Within LDA, SnZnRb2Te4 (I-42m) is found to have an electron band mass of 0.33 mₑ.